DFT results

| Compound | Space group | Theory | ΔE$_{f}$ [eV atom⁻¹] |
|---|---|---|---|
| Cu$_{7}$Nb | Fm$\bar{3}$m, No. 225 | TM | 0.24 |